formula & system & functional & remark & net Cu growth per cycle at 300 °C [atoms/nm²] & net Cu growth per cycle at 400 °C [atoms/nm²] \\
\hline
thermal, non-plasma ALD of copper films on Cu(111) from Cu(hfac)(cod) and N$_{2}$O in sequence & doses: 10 Pa for 2 s then 100 Pa for 10 s, with 5 s purges, cod: 1,5-cyclooctadiene, hfac: hexafluoroacetylacetonate & a mean-field microkinetic model on r²SCAN+rVV10//rev-vdW-DF2 (worse than guessing on published processes) & this model missed its lab check; the precursor already loosens a ligand as it lands; the model has no sink for the precursor's carbon, so any that stays limits growth; saturation is unsure, as dense layers rebuild the surface; no growth of Cu, with solid CuO favoured; that may be false, as this functional puts deposition too far uphill & 0.00 & 0.00 \\